First-principles data

cubic CoSi (#198), Co_Si–V_Si defect complex by RPBE (remark: the same calculation in r2SCAN missed its lab check on diffusion in compounds; uses lower magnetic states in which it wasn't relaxed) => migration barrier 1.00 eV, activation energy of diffusion, formation plus migration (stoichiometric crystal at 300 °C) 3.56 eV
isolated Te⁰–Hg⁰ atom pair, zero of energy at infinitely separated atoms, lowest electronic state obtained by scalar-relativistic Hartree-Fock (remark: not checked against measurements) => interaction energy (1.5 Å apart) 41.74 eV, interaction energy (1.6 Å apart) 27.65 eV, interaction energy (1.8 Å apart) 12.16 eV, interaction energy (2 Å apart) 5.315 eV, interaction energy (2.2 Å apart) 2.395 eV, interaction energy (2.4 Å apart) 0.996 eV
free-standing (111) slab of monoclinic (P21/c) ZrO2 with 2 cation layers, clean slab with optimized in-plane lattice vectors, areas as cleaved by HSE06 on r2SCAN+rVV10 geometries (remark: not checked against measurements; the film left that phase as it relaxed, and what it became depends on the search) => excess energy per surface area (mean of both faces, relative to the crystal) 0.808 J/m², energy relative to the bulk monoclinic (P21/c) phase 623.2 meV per cation, magnitude of the difference between its faces' vacuum levels 0.00 eV
zinc-blende GaP (F-43m), Ti on Ga's site, in its lowest form at each charge by DD-r2SCAN (remark: not checked against measurements) => isotropic principal value of the elastic dipole (positive if it expands the crystal) (charge +1, Fermi level at the valence band top) 3.3 eV
Ni(cyclo[C(CHCH3)CHCHCHCH]) adsorbed on Al/Ni-terminated NiAl(110) precovered with 2.1 I per nm², 0.94 nm² cell by r2SCAN+rVV10//rev-vdW-DF2 (remark: the same calculation in rev-vdW-DF2 missed its lab check on clean surfaces) => formation energy (against Ni(s), CH4(g) and H2(g)) 7.77 eV, change in adsorption energy from the clean surface (positive if weaker) -0.06 eV
pristine α-Al2O3(0001), surface O atom (bonded to H and 3 Al; 0.1 Å below the adsorbate-free surface's top heavy atom) beside reacted HCl (split into Cl (on Al) and H (on O)), adsorbed at a surface density of 0.73 × 10¹⁴ per cm² by HSE06 ΔSCF on r2SCAN+rVV10 geometries (remark: its lab check passed, but had no case like this; other products may be lower) => core-level O 1s binding energy (from the vacuum level of the adsorbate-free surface, calibrated to one measured line) 537.88 eV, core-level O 1s binding-energy shift (relative to the substrate's own line) 2.65 eV
a-InGaZnO4 obtained at a quenching rate of 270 K ps⁻¹, Ga atom (bonded to 4 O; 3.74 Å from the defect) at an O vacancy holding two H (charge 0; as two H on metals; the missing O was bonded to 2 In and 2 Ga; nearest metals Ga at 1.8 Å, In at 2.1 Å, Ga at 2.4 Å, In at 2.5 Å and In at 3.6 Å) by DFT (r2SCAN) (remark: not checked against measurements; a learned potential made the glass; with the core hole its sign may differ) => initial-state Ga 1s binding-energy shift (relative to its element's mean in the defect-free film) 0.10 eV, initial-state Ga 1s binding-energy shift (relative to the same atom without the defect) -0.20 eV
amorphous indium gallium zinc oxide with an atomic ratio of In:Ga:Zn = 1:2:1, Ga atom (bonded to 4 O; 3.92 Å from the defect) at interstitial H (charge -1; as a hydroxyl; nearest metals In at 2.5 Å, In at 2.6 Å, In at 2.6 Å, Ga at 2.9 Å and In at 3.0 Å) by DFT (r2SCAN) (remark: such values missed their lab check; a learned potential made the glass; it may ionize in a larger cell; metals trap two of the electrons, and in HSE06 such forms are almost never as stable as charge +1; includes a lasting rearrangement of the glass) => quadrupole coupling C_Q of ⁷¹Ga -15.7 MHz, field-gradient asymmetry η 0.80
N on O's site in amorphous In-Ga-Zn oxide (In:Ga:Zn = 4:2:3), at an O site originally bonded to Ga at 1.85 Å, In at 2.09 Å, In at 2.14 Å, Fermi level at the conduction band minimum, against ½N2 and ½O2 by HSE06 (relaxed in HSE06) (remark: a learned potential made the glass; not checked against measurements, and a related check on crystals missed; one site in one model) => formation energy (charge +1) 5.78 eV, formation energy (charge 0) 4.61 eV
(101) surface of α-cristobalite SiO2 with a single-silanol density of 4.9 nm⁻², C atom (in a molecule with no bond to the surface; bonded to 3 H and Si; one of 3 alike) of intact adsorbed SiMe3(NEt2), adsorbed at a surface density of 0.61 × 10¹⁴ per cm² by r2SCAN ΔSCF on r2SCAN+rVV10 geometries (remark: its lab check passed, but had no case like this) => core-level C 1s binding energy (from the vacuum level of the adsorbate-free surface, calibrated to one measured line) 289.48 eV
orthorhombic HfO2 (#29), H_i defect, charge 0, spin 1/2, about C1 symmetry, nucleus: O with 4 Hf at 2.11 to 2.25 Å, 2.58 Å from the atom with the most spin by PBEsol on HSE06 geometries (remark: this charge is never the stable one; the electron may be partly the host's own) => isotropic ¹⁷O hyperfine coupling a -8.03 MHz, axial ¹⁷O hyperfine coupling b (A∥ = a + 2b) -3.36 MHz, quadrupole coupling eQVzz/h of ¹⁷O -1.32 MHz, net spin on the atom (in its Voronoi cell) 0.033 electrons
an isolated pair of neutral Be and Te atoms, lowest electronic state found, classical scattering by the repulsive part of the potential, Be striking Te at rest, by laboratory energy by scalar-relativistic r2SCAN (remark: not checked against measurements) => nuclear stopping cross section (at 107 eV) 33.7 eV Å², nuclear stopping cross section (at 321 eV) 54.7 eV Å², nuclear stopping cross section (at 1071 eV) 80.9 eV Å², nuclear stopping cross section (at 3212 eV) 99.6 eV Å²
gas-phase dissociative ionization e⁻ + SiHMeCl2 → SiMeCl2⁺ + H + 2 e⁻ by PBE0-D3(BJ)//ωB97X-D3(BJ) (remark: not checked against measurements) => thermochemical threshold energy at 0 K 11.04 eV
Cu2O (Pn-3m), B on Cu's site by DFT (r2SCAN) => distance from the B atom to its nearest neighbour, O (charge +2) 1.38 Å, displacement of the B atom from the lattice site (charge +2) 0.72 Å, distance from the B atom to its nearest neighbour, O (charge +1) 1.41 Å, displacement of the B atom from the lattice site (charge +1) 0.67 Å, distance from the B atom to its nearest neighbour, O (charge 0) 1.42 Å, displacement of the B atom from the lattice site (charge 0) 0.53 Å
non-crystalline Ta2O5 with 4.7 surface OH groups per square nanometer, reaction Mo(CO)6 → Mo(CO)5* + CO, cell footprint 1.27 nm², gas pressure set to 10 Pa by transition-state theory on ωB97M-V//r2SCAN+rVV10 (remark: not checked against measurements; one patch of a glass that a learned potential made; the slab has a lower form) => Arrhenius activation energy of desorption of the gaseous product (250 °C) 0.22 eV, log10 of the rate constant of desorption of the gaseous product in s⁻¹ (250 °C) 12.1
isolated Pt⁰–Au⁰ atom pair, putative electronic ground state by scalar-relativistic r2SCAN => highest occupied orbital energy (1 Å apart) -5.71 eV, highest occupied orbital energy (1.1 Å apart) -5.22 eV, highest occupied orbital energy (1.2 Å apart) -5.27 eV, highest occupied orbital energy (1.3 Å apart) -4.45 eV, highest occupied orbital energy (1.4 Å apart) -4.10 eV, highest occupied orbital energy (1.5 Å apart) -4.39 eV